Computed values

When an N atom (in C11H25HfN3; bonded to H, 2 C and Hf; donating an H bond to O; N-C 1.47 to 1.48 Å, N-Hf 2.39 Å) of reacted HfCp(NMe2)3 (turned into C11H25HfN3 (with H2 from the slab, on O)) on hydroxylated α-quartz SiO$_{2}$(0001) (9.7 geminal OH/nm²) (surface coverage 0.70 nm⁻²) is calculated with HSE06 ΔSCF on r2SCAN+rVV10 geometries (remark: not checked against measurements; other products may be lower), the core-level N 1s binding-energy shift (relative to N bonded to 2 C and Hf in gaseous HfCp(NMe2)3) is 3.29 eV.